DFT results

crystal  space group  theory  remark  energy of mixing ΔE$_{mix}$ (reference states: ScAsS$_4$ and AlAsS$_4$, both in space group I-4) [meV per atom]
tetragonal ScAl$_3$As$_4$S$_{16}$  I-4  PET-OMat-S (machine-learned potential)  doubtful: the cell and its end members may not have kept one structure  3.053
tetragonal Sc$_3$AlAs$_4$S$_{16}$  I-4  r2SCAN+D3(BJ)-ATM  doubtful: the cell and its end members may not have kept one structure  4.904